DFT results

crystal & symmetry & case & method & result & experiment \\
\hline
CuAl3O6 & R3 & - & r2SCAN meta-GGA & ρ 4.57 g cm⁻³; energy relative to the most stable decomposition products 41 meV atom⁻¹; E$_{coh}$ 5.77 eV atom⁻¹ & - \\
tetragonal LaAgRuO$_4$ & P4/mmm, No. 123 & - & r2SCAN meta-GGA & heat of formation -1.68 eV atom⁻¹ & - \\
hexagonal Ti$_7$CrGa$_4$ & P6$_3$/mmc, No. 194 & double counting: fixed, bands: pbesol, kelvin: 600 & PBEsol+DMFT at 600 K with a fixed double counting & proportion of states on the magnetic ions at the poorer edge of the DMFT band gap, defined as 0 if the gap is absent or set by a broad band 0.00 % & - \\
rhombohedral Mg$_2$V$_2$Rh$_5$Al & R-3m, No. 166 & - & r2SCAN meta-GGA & ρ 8.22 g cm⁻³; energy relative to the most stable decomposition products 43 meV atom⁻¹; E$_{coh}$ 4.98 eV atom⁻¹; density of states at the Fermi level 0.65 per eV per atom & - \\
orthorhombic CrNCl & Pmmn, No. 59 & - & HSE06 hybrid DFT & calculated E$_{gap}$ 0.00 eV & - \\
monoclinic CuSc$_3$O$_5$ & Pm, No. 6 & - & r2SCAN meta-GGA & ρ 4.09 g cm⁻³; energy relative to the most stable decomposition products 72 meV atom⁻¹; E$_{coh}$ 6.58 eV atom⁻¹ & - \\
orthorhombic Al$_2$SeF$_4$ & Cmmm, No. 65 & - & r²SCAN+rVV10 & heat of formation -2.98 eV atom⁻¹ & - \\
monoclinic Ti$_3$CrC & C2, No. 5 & - & r2SCAN meta-GGA & calculated E$_{gap}$ 0.00 eV & - \\
V9InSn2 & Cmcm & - & r2SCAN meta-GGA & shear modulus of elasticity 62 GPa; Young's modulus (Y) 160 GPa & - \\
rhombohedral K$_6$CdP$_2$Te & R-3m, No. 166 & - & r2SCAN meta-GGA & ρ 2.30 g cm⁻³; energy relative to the most stable decomposition products 1 meV atom⁻¹; E$_{coh}$ 2.23 eV atom⁻¹ & - \\
orthorhombic MgBeH$_4$ & Cmcm, No. 63 & - & r2SCAN meta-GGA & heat of formation -0.17 eV atom⁻¹ & - \\
rhombohedral As$_2$Po$_2$Te & R-3m, No. 166 & - & r²SCAN+rVV10 & ρ 7.85 g cm⁻³; energy relative to the most stable decomposition products 59 meV atom⁻¹; E$_{coh}$ 2.66 eV atom⁻¹; density of states at the Fermi level 0.01 per eV per atom & - \\
Si3N4 & I-42m & - & r2SCAN meta-GGA & shear modulus of elasticity 137 GPa; Young's modulus (Y) 339 GPa & Si3N4 (β, P63/m): shear modulus 120 GPa (ceramic, sintered with 2 wt% Al2O3 and 6 wt% Y2O3, over 99.5% dense), Young's modulus 320 GPa (ceramic, hot-pressed) \\
tetragonal strontium manganate(VI) (SrMnO$_4$) & I4$_1$/a, No. 88 & - & r2SCAN meta-GGA & site magnetic moment (max.) 0.80 μB; magnetisation μ$_{0M}$ 0.14 T; absolute value of the spin polarization at E$_F$ 100 %; energetic preference for ferromagnetism over the lowest-lying alternative ordering 5 meV per magnetic atom & - \\
cubic LiMn$_2$Ga & F-43m, No. 216 & (110) slab & r2SCAN meta-GGA & work function 4.13 eV & - \\
monoclinic Ir$_2$PdGe & P2$_1$/m, No. 11 & - & r2SCAN meta-GGA & heat of formation -0.20 eV atom⁻¹ & - \\